Computed values

GeTiO4 (F-43m) | r2SCAN0 | calculated smallest direct gap: 7.402 eV
MnFe2Pt3Ni6 (Pmm2), shear strain of +4.5% between the [001] and [100] directions | DFT-PBEsol | magnetic moment: 1.21 μB/atom
InGaCuO4 (R3m), +1% uniaxial deformation along [0001] | SevenNet-l3i5 (machine-learned potential) | energy relative to the unstrained cell: 0.214 meV/atom | uniaxial stress, positive in tension: 0.562 GPa
Li2MnO2F (Cc), +2% biaxial strain in the (001) plane | DFT (r2SCAN) | largest spin moment on one atom: 3.350 μB